First-principles data

- monoclinic BaBiCuSe3 (space group P2_1/m, #11): GGA-PBEsol electron effective mass m* 0.26 m0